Computed values

PBE0 gives a F–vacancy defect pair (F_O–Va_Hf) in HfO2 (space group #29) (remark: F_O–v_Hf can rearrange into a lower defect; v_Hf can rearrange into a lower defect) an E_bind for F_O• + Va_Hf′′ → (F_O–Va_Hf)′ (positive if bound) of 1.21 eV.